Computed values

Calculations on cadmium on the aluminum site in α-Al2O3 (R-3c) (-1 charge state, excluding phonon scattering by free carriers, isotropic average) with r²SCAN + T-matrix and Boltzmann transport (remark: this method missed its lab check on dopants that give free carriers; the defect's scattering is probably a little low; may not be converged in the phonon mesh) yield a lattice thermal conductivity κL (300 K, 1e17 defects/cm³) of 39.5 W/(m·K), a κL at 300 K with 1 × 10¹⁸ defects/cm³ of 39.2 W/(m·K), a lattice thermal conductivity at 300 K for a defect concentration of 1 × 10¹⁹ cm⁻³ of 37.0 W/(m·K), a lattice thermal conductivity (LTC) with 1 × 10^20 defects/cm^3 at T = 300 K of 28.0 W/(m·K) and a kL (300 K, defect conc. 1e21 cm⁻³) of 13.2 W/(m·K).
With PBE0-D3(BJ)//ωB97X-D3(BJ), we obtain for gaseous AsH(NMe2) (name: (dimethylamido)hydridoarsenic) (remark: not checked against measurements) a vertical ionization energy of 6.97 eV, an adiabatic ionization energy of 6.83 eV, a VEA of 0.32 eV, an adiabatic electron affinity EA_ad of 0.83 eV and an anion VDE of 1.14 eV.
Calculations on a cell of 16 MgO formula units in the NaCl structure with 1 Be substituting for Mg ((111) film clamped to the lattice of VN, space group Cm, pseudocubic axes a ≤ b ≤ c, single domain at 0 K and fixed strain) with LDA (remark: not checked against measurements; r2SCAN+rVV10 missed a lab check of how strain shifts anatase's soft mode; r2SCAN+rVV10 misses the rise in permittivity seen in real (Be,Mg)O films) yield a field-induced polarization perpendicular to the film at 1 MV/cm, for the softer field polarity of 0.82 μC cm⁻² and an energy-storage density W at 1 MV/cm normal to the film in the softer sense of 0.41 J/cm³.
With PBEsol, we obtain for interstitial C at the (211) twin boundary in θ-CuAl2 (areal solute density 1.36 atoms/nm²) (remark: not checked against measurements; may include another fault beside the boundary) a lowest segregation energy relative to the same kind of site in bulk CuAl2 (negative if bound) of -0.31 eV.
Calculations on antipolar orthorhombic (Pbca) Hf0.5Zr0.5O2 with Y on 6.25% of the cation sites, Gd on 6.25% of the cation sites and compensating vacancies on 3.12% of the O sites (stress-free, one quasi-random Hf14Zr14Y2Gd2O62 cell) with PBEsol (remark: not checked against measurements) yield a smallest of the three pseudocubic lattice parameters of 5.061 angstrom, a middle pseudocubic lattice parameter of 5.122 angstrom and a long-axis lattice parameter of the pseudocubic cell of 5.252 angstrom.
Calculations on lanthanum interstitial in amorphous Ga2O3 (charge state q = +1, electron chemical potential at midgap, average over the cells' most stable sites) with HSE06 on r²SCAN geometries (remark: not checked against measurements; a learned potential made the glass) yield a solution energy relative to a free La atom of -9.42 eV.
With harmonic transition-state theory on rev-vdW-DF2, we obtain for the surface reaction MoBr2_ads → MoBr_ads + Br_ads on single-crystal Mo(321) (remark: this method missed its lab check on barriers) a base-10 logarithm of the forward reaction rate constant in s⁻¹ at 200 °C of 11.7, a base-10 logarithm of the forward reaction rate constant in s⁻¹ at 300 °C of 11.8, a base-10 logarithm of the forward reaction rate constant in s⁻¹ at 400 °C of 11.9 and a log10 of the site-normalized backward rate constant in s⁻¹ at unit coverages, 300 °C of 9.3.
With r²SCAN, we obtain for diffusion of gallium-site zinc via gallium vacancies in GaN (path: the lowest for long-range travel within one plane, charge -4) (remark: the pair may not be bound; a rival form or path lies close; not checked against measurements) an activation volume for migration (positive when the barrier increases with pressure) of -2.4 Å^3, a ∂Em/∂ε_biax in the (001) plane, tensile strain positive of 60 meV/%, a lowest (signed) strain coefficient of the migration energy among orientations, under uniaxial tension along [100] of -46 meV/% and a (∂Em/∂ε)_max over orientations, uniaxial stress along [100], tension positive of 123 meV/%.
Calculations on nitrogen on the oxygen site in ferroelectric orthorhombic ZrO2 (4a site, nearest neighbours 3 Zr + 1 O, d_avg = 2.23 Å) with r²SCAN with HSE06 band edges (remark: the host's gap may be too narrow; this method missed its lab check) yield an E(+4/+3) - E_VBM of 1.01 eV, an E_CBM - E(+4/+3) of 4.49 eV, an E(+3/+2) - E_VBM of 1.52 eV, an E_CBM - E(+3/+2) of 3.98 eV, an E(+2/0) - E_VBM of 1.72 eV and an E_CBM - E(+2/0) of 3.78 eV.
With scalar-relativistic r²SCAN, we obtain for an isolated neutral P–As atom pair (lowest electronic state found, head-on collision, vs. center-of-mass energy) (remark: not checked against measurements) an internuclear separation at closest approach for E = 1000 eV of 0.4988 angstrom and an internuclear separation at closest approach for E = 3000 eV of 0.3287 angstrom.
With r²SCAN, we obtain for an O atom (bonded to 2 In, 1 Ga and 1 Zn; 3.95 Å from the defect) at interstitial H (charge -1; as H on metal; nearest metals Zn at 1.7 Å, In at 1.8 Å, Zn at 2.6 Å, Ga at 3.2 Å and Zn at 3.2 Å) in a-In–Ga–Zn–O with cation ratio In:Ga:Zn = 1:1:4 (remark: such values missed their lab check; a learned potential made the glass; usually not the lowest form at this charge) a C_Q (e²qQ/h) of ¹⁷O of -2.22 MHz and an electric-field-gradient (EFG) asymmetry η of 0.89.
Calculations on fluorine on the oxygen site next to tin on the hafnium site in monoclinic HfO2 (P21/c) (lowest formation energy configuration for each q) with HSE06 (remark: not checked against measurements) yield a lowest principal value of the force dipole tensor at defect charge q = +1, Fermi level at the top of the valence band (positive when it dilates the crystal) of -4.6 eV, a middle of the three eigenvalues of the elastic dipole P, charge state q = +1, Fermi level pinned at the VBM, P > 0 for expansion of 1.8 eV and a largest elastic dipole eigenvalue at charge +1, Fermi energy at the valence-band maximum (positive if the lattice expands) of 3.3 eV.
With rev-vdW-DF2, we obtain for SiH3SiHSiH3 on (131)-oriented C54 TiSi2 with a mixed Si/Ti terminating layer (crystal axes chosen so that a < b < c) a q_Bader(ads) of -1.06 e, an adsorbate-induced work function change, one adsorbate per 1.11 nm² of 0.27 eV and a highest-frequency harmonic mode of the adsorbate of 2113 1/cm.
With PBEsol, we obtain for substitutional Cu on the Rh site at the 1/2⟨110⟩ edge dislocation in Rh (Fm-3m) (dislocation with b = 1/2⟨110⟩ lying along ⟨112⟩ in the (111) slip plane, defect–image distance 9.3 Å along the line) a Cu nearest-neighbour distance in bulk of 2.67 angstrom and a Lowdin charge of Cu, bulk of 0.55 e.
With r²SCAN, we obtain for CoSi2 (Fm-3m) (CaF2 prototype, tensile axis ∥ [111], constant hydrostatic P = 4 GPa, other σij relaxed, σ = ε = 0 under pressure alone) (remark: the structure may change to another form before the highest stress; past the first instability in r2SCAN) a true stress at 25% elongation of 37.1 GPa, a true stress at 27.5% elongation of 39.1 GPa, a true stress at 30% elongation of 40.5 GPa, a true stress at 32.5% elongation of 41.2 GPa, a true stress at 35% elongation of 40.5 GPa and a true stress at 37.5% elongation of 38.0 GPa.
Calculations on an ordered monolayer of the carboxylic acid C7H6O2 (R-COOH → RCOO* + ½ H2, R = phenyl) on pristine (110) facet of W (Γ = 4.04 molecules nm⁻², 2/cell) with BEEF-vdW on rev-vdW-DF2 geometries (remark: this kind of calculation missed its lab check; such changes were mostly too negative) yield a ΔΦ of -1.90 eV.